vdW-DF-cx predicts that IrRuRh4Ni2Al8 in Imm2 (remark: doubtful: it includes the strain energy of another functional's geometry) has an E_mix (ref. RuRh2NiAl4 and IrRh2NiAl4, both Amm2) of 2.041 meV per atom.